Computed values

[DFT-HSE06] calcium beryllium nitride (Ca2BeN2) [C2/m]: computed least direct gap = 2.27 eV
[DFT-r2SCAN] rubidium bromide (Rb7Br9) [P2/m]: computed least direct gap = 2.77 eV
[DFT-PBE] cesium chromium bromide (CsCrBr4) [C2/c]: computed least direct gap = 1.53 eV
[r2SCAN+rVV10] sodium chromium titanium oxide (NaCrTi2O6) [C2/m]: computed least direct gap = 2.22 eV
[DFT-HSE06] lithium hafnium oxide (Li2Hf4O9) [C2/m]: computed least direct gap = 4.52 eV, density = 9.06 g/cm³, energy above competing phases = 147 meV/atom
[DFT-HSE06] NbSe2Cl2 [P-1]: computed least direct gap = 1.93 eV
[DFT-HSE06] ZnGe(PO4)2 [C2/m]: computed least direct gap = 5.64 eV, density = 4.12 g/cm³, energy above competing phases = 36 meV/atom
[DFT-HSE06] CuSbSe2 (copper antimony diselenide) [Cmc2_1]: computed least direct gap = 1.06 eV